Computed values

r2SCAN+rVV10 gives Sr2Mg2O(BO3)2 [R-3m] a magnetic moment of 0.00 μ_B/atom.